Calculated properties

1. Nb(110) with a terrace F coverage of 3.3 nm⁻², etch step *NbO + *F → NbOF(g) (the Nb is an adatom, and takes F from the terrace), 1.23 nm² cell: r²SCAN+rVV10 Nb-F separation at the saddle point (bond formed in the reaction) 2.58 Å, r‡(Nb-F), shorter of two cleaved bonds 2.31 Å, r‡(Nb-F), longer of two cleaved bonds 2.68 Å, lower limit of the imaginary vibrational frequency at the transition state 169 cm⁻¹